DFT results

At the PET-OMAD-S (machine-learned potential) level, Cd3STe2 (Imm2) shows a formation energy of -0.44 eV/atom.
At the DFT (PBEsol) level, YRuAl (P-6m2) shows a θD from the mean sound velocity of 297.9 K.
According to rev-vdW-DF2, Ta2SiP3 (P-4m2) (at the lattice parameters of Hf2SiP3) has a D(E) averaged from about 0.2 eV below to about 0.2 eV above EF of 0.270 states/eV per atom.
According to HSE06 hybrid DFT, Ni2LaMgSb2 (P-3m1) has a C33 of 133.7 GPa, a C44 of 42.19 GPa, a VRH Poisson's ratio of 0.298, a polycrystalline longitudinal sound velocity of 4.570 km/s, a polycrystalline transverse sound velocity of 2.452 km/s and a θD from the mean sound velocity of 300.2 K.
According to r2SCAN+D3(BJ), ordered GaI0.5Br0.5 (C2/m) has a calculated minimum vertical band gap of 0.803 eV.
According to DFT-LDA, Rh2HfLa (P4/mmm) (remark: without LO-TO splitting) has a highest-frequency Γ mode without LO–TO splitting of 176 cm-1.
According to r2SCAN meta-GGA, SrMg4Sc (F-43m) (+2.4% uniaxial strain along [110], other dimensions held) (remark: without LO-TO splitting) has a highest-frequency Γ mode without LO–TO splitting of 312 cm-1.
According to r2SCAN+SOC, WV4 (R-3m) has a D(E) averaged from about 0.2 eV below to about 0.2 eV above EF of 1.375 states/eV per atom.